Simulation summary

gaseous P(NMe2)2 | PBE0-D3(BJ) | P-N internuclear separation (center-ligand): 1.698 Å | intrinsic atomic orbital (IAO) charge of the central P atom: 0.49 e | net Bader charge on the P center: 1.34 e
gaseous PN⁻, doublet, anion of: phosphorus mononitride | ωB97X-D3(BJ) | P–N distance: 1.530 Å